{"compound": "corundum-type gallium oxide", "system": "B at the Ga position (BGa), charge state +4, off-center B, free-carrier scattering neglected, defect concentration 1×10²⁰ cm⁻³, 300 K, RTA", "method": "PBEsol (partly with r2SCAN force constants) + T-matrix and Boltzmann transport", "remark": "the same calculation in r2SCAN missed its lab check on dopants that give free carriers; the defect's scattering is probably a little low; rough, as an atom is too loosely held to be harmonic", "phonon frequency (below which 50% of the heat is carried) [THz]": 2.8, "phonon mean free path (below which 50% of the heat is carried) [nm]": 19}
{"compound": "ZB indium arsenide", "system": "La at the In position (LaIn), 1e20 neutral defects per cm³ at 300 K, in the relaxation time approximation", "method": "HSE06 (partly with r2SCAN force constants) + T-matrix and Boltzmann transport", "remark": "the same calculation in r2SCAN missed its lab check; from a small supercell, whose images affect the defect strongly", "phonon frequency (below which 50% of the heat is carried) [THz]": 1.3, "phonon mean free path (below which 50% of the heat is carried) [nm]": 120}